Calculated properties

According to r2SCAN+rVV10, the hexagonal Pt2Si3(0001)/CaF2-type NiSi2(111) interface has a work of separation (WoS) of 3.23 J/m2, a shortest interfacial contact distance of 2.55 Å and an interfacial contact potential of -0.0740 eV.
At the r2SCAN with HSE06 band edges level, C49-TiSi2 on BP(110) (remark: this method failed a lab check: a barrier's change between two contacts on one III–V crystal; this method failed a lab check: a barrier's change between two nitrides or other such compounds on Si or Ge) shows an n-type barrier height of 1.17 eV and a p-type barrier height of 0.780 eV.
According to r2SCAN+rVV10 with HSE06 band edges, Pca21 HfO2(100) on Fm-3m BaSe(100) has a ΔE_v (film relative to the substrate) of -2.58 eV and a ΔE_c (film relative to the substrate) of 0.796 eV.
According to r2SCAN meta-GGA, the Ti5Ge3–Ge(111) interface has an interfacial energy σ of 1.05 J/m2.
At the r2SCAN+rVV10 with HSE06 band edges level, RhTe2/1L-WSSe (S side down) (remark: this method failed a lab check: a barrier's change between two contacts, against spectra) shows an n-type barrier height of 0.873 eV and a p-type barrier height of 1.06 eV.
At the r2SCAN+rVV10 level, the orthorhombic Ag2GeS3(100)/hexagonal MoTe2(0001) interface shows a work of separation (WoS) of 0.304 J/m2, a shortest interfacial contact distance of 3.50 Å and an interface dipole Δ of 0.246 eV.
At the r2SCAN+rVV10 with HSE06 band edges level, P2/c InNbO4(110) on Cmc21 Cs2S3(010) shows a ΔE_v (film relative to the substrate) of -3.36 eV and a ΔE_c (film relative to the substrate) of -0.903 eV.
At the r2SCAN+rVV10 with HSE06 band edges level, the trigonal Ta2C(01-11)/tetragonal NaMgAs(101) contact (remark: this method failed a lab check: a barrier's change between two metals on one substrate) shows an n-type barrier height of 0.217 eV and a p-type barrier height of 1.54 eV.
At the r2SCAN meta-GGA level, MgZn3Te4 (space group I-42m) shows a calculated density of 5.08 g/cm^3, a decomposition energy (negative if stable) of 13 meV per atom and an energy of cohesion of 2.58 eV per atom.
According to r2SCAN+rVV10, the cubic YP(100)/fcc Cu(111) interface, fit 3 has a work of separation (WoS) of 1.93 J/m2, a shortest interfacial contact distance of 2.30 Å and an interfacial contact potential of -0.885 eV.
At the r2SCAN+rVV10 with HSE06 band edges level, monolayer TiS3 on Os(0001) (remark: the sheet didn't stay whole; this method failed a lab check: a barrier's change between two contacts, against spectra) shows an n-type barrier height of 0.0763 eV and a p-type barrier height of 1.04 eV.
At the r2SCAN+rVV10 level, the tetragonal CuAl2(211)/hexagonal InGaO3(0001) interface (remark: this method failed a lab check: work of separation) shows a work of separation (WoS) of 2.33 J/m2.
According to r2SCAN+rVV10 with HSE06 band edges, the rhombohedral Ga2O3(0001)/trigonal SrMg2As2(0001) heterojunction has a ΔE_v (film relative to the substrate) of -3.65 eV and a ΔE_c (film relative to the substrate) of -0.872 eV.
According to r2SCAN meta-GGA, an Os3Ir gate on a-ZrO2 (remark: a learned potential made the glass; this method failed a lab check: effective work function on HfO₂) has a WF_eff of 4.50 eV.
According to r2SCAN+rVV10, the trigonal Sb2Te(0001)/fcc Ni(111) interface, fit 2 has a work of separation (WoS) of 1.74 J/m2, a shortest interfacial contact distance of 2.42 Å and an interfacial contact potential of -0.409 eV.
According to r2SCAN+rVV10, the high-temperature BaSiO3(001)/cubic GaP(100) interface has a work of separation (WoS) of 0.908 J/m2, a shortest interfacial contact distance of 1.92 Å and an interface dipole Δ of -2.41 eV.
At the r2SCAN+rVV10 with HSE06 band edges level, Cmcm ZrSi2(010) on P21/c NdSe2(100) (remark: this method failed a lab check: a barrier's change between two metals on one substrate; 4f levels left out) shows an n-type barrier height of -0.252 eV and a p-type barrier height of 0.696 eV.
According to r2SCAN+rVV10 with HSE06 band edges, graphite/1L-α-In2Se3 (octahedral In down) (remark: this method failed a lab check: a barrier's change between two contacts, against spectra) has an n-type barrier height of -0.0996 eV and a p-type barrier height of 1.64 eV.
According to r2SCAN meta-GGA, the NbSi2–GaAs(001) interface has an interfacial energy σ of 1.46 J/m2.
At the r2SCAN+rVV10 level, the chalcopyrite MgGeAs2(001)/2H delafossite AgAlO2(10-10) interface shows a work of separation (WoS) of 1.17 J/m2, a shortest interfacial contact distance of 1.89 Å and an interface dipole Δ of 0.569 eV.
According to r2SCAN with hybrid band edges, a-Al0.7La0.3O0.91N0.39 in contact with GaN (remark: a learned potential made the glass; this method failed a lab check: barrier for electrons) has a ΔE_c (insulator relative to the semiconductor) of 1.73 eV.
According to r2SCAN+rVV10, F-43m GaAs(110) on Pm-3m BaSnO3(110) has a work of separation (WoS) of 1.42 J/m2, a shortest interfacial contact distance of 1.93 Å and an interface dipole Δ of 0.837 eV.
At the r2SCAN+rVV10 level, the face-centered cubic Pd(111)/tetragonal SnO2(101) interface, fit 2 shows a shortest interfacial contact distance of 2.04 Å and an interface dipole Δ of -0.995 eV.
At the r2SCAN+rVV10 level, the α-CaF2(111)/hexagonal ZnO(0001)B interface, fit 2 shows a work of separation (WoS) of 0.952 J/m2 and a shortest interfacial contact distance of 2.20 Å.
At the HSE06 + SOC level, Zn0.4375Cd0.5625Se/Zn0.4375Cd0.3125Mg0.25S0.375Se0.625 on InP(001) shows a ΔE_c (second layer relative to the first layer) of 0.343 eV, a ΔE_v (first layer relative to the second layer) of 0.298 eV, a calculated bandgap of the first layer of 1.68 eV and a calculated bandgap of the second layer of 2.33 eV.
At the r2SCAN meta-GGA level, tetragonal gadolinium molybdate (space group P-421m) (remark: the magnetic order is undecided) shows a max. atomic moment of 6.86 μB, a saturation magnetic polarisation J_s of 0.00 T and an E(lowest non-FM order) − E(FM) of 0.0 meV per magnetic atom.
According to r2SCAN+rVV10, P63/mmc Zr2InN(0001) on Fm-3m InTe(111) has a work of separation (WoS) of 2.62 J/m2, a shortest interfacial contact distance of 2.79 Å and an interfacial contact potential of -0.436 eV.
According to r2SCAN+rVV10, the cubic TiN(100)/orthorhombic CsO(011) interface has a shortest interfacial contact distance of 3.44 Å and an interface dipole Δ of 1.18 eV.
According to r2SCAN+rVV10, the orthorhombic PtGe2(110)/cubic Nb3Sn(110) interface has a work of separation (WoS) of 4.38 J/m2, a shortest interfacial contact distance of 2.54 Å and an interfacial contact potential of 0.860 eV.
According to r2SCAN+rVV10, the 2D heterostructure In2Se3-oct/antimonene (remark: unreliable, as it has next to no gap) has a binding energy E_b of 13.5 meV/Å², a vdW gap width of 3.53 Å and an interface dipole Δ of 0.594 eV.
According to r2SCAN+rVV10, the tetragonal V3B2(110)/orthorhombic Nb3B4(101) interface has a work of separation (WoS) of 5.13 J/m2, a shortest interfacial contact distance of 2.10 Å and an interfacial contact potential of 0.333 eV.
At the r2SCAN+rVV10 level, the hexagonal NiSb(0001)/orthorhombic RuGa2(001) interface shows a shortest interfacial contact distance of 2.30 Å and an interface dipole Δ of -0.0167 eV.